First-principles data

cubic Co1 Si8 Ti3 in Pm-3m, cubic | WC | DOS within ~0.4 eV of EF 0.643 states/eV per atom
HfZrSe4, sheet | MACE-MPA-0 (machine-learned potential) | enthalpy of formation -1.35 eV per atom